DFT results

| crystal | symmetry | case | functional | remark | result |
|---|---|---|---|---|---|
| GeO2Pb6Si | P4/mmm | at the lattice parameters of Ca6SiGeO2 | PBEsol | - | average nearest-neighbor distance 2.523 Å; average nearest-neighbor distance at the 2-coordinate Pb site 2.332 Å |
| Tl3TeO3F3 | R3 | - | r2SCAN | doubtful: two programs disagree under PBEsol | unit-cell edge length a 6.145 Å |